First-principles data

HSE06 run on In vacancy near the Al₂O₃/cation-terminated In₀.₅Ga₀.₅As(001) interface, 6.4 Å into the In0.5Ga0.5As from interface 2, the lower cation-terminated (001) face of In0.5Ga0.5As against Al2O3, at a site bonded to 4 As (remark: one site in one model; the defect moves or rebonds away from this site; this method missed its lab check) finished: effective correlation energy U (charge +2) = -0.93 eV, effective correlation energy U (charge +1) = 0.99 eV, effective correlation energy U (charge 0) = -0.40 eV, effective correlation energy U (charge -1) = 0.06 eV
r2SCAN run on H_i near the SiO₂/Al₀.₂₅Ga₀.₇₅N interface, both polar faces of Al₀.₂₅Ga₀.₇₅N, 4.8 Å into Al₀.₂₅Ga₀.₇₅N from interface 2, N face (000-1) of Al₀.₂₅Ga₀.₇₅N against SiO₂, bonded to 1 N at charge +1 and to 3 Al at charge -1 (remark: one site in one model; the same calculation in HSE06 missed its lab check) finished: effective correlation energy U (charge 0) = -1.89 eV